1. LiCa2Ir3 in R-3m, no. 166: r2SCAN magnetic moment per atom 0.21 μB per atom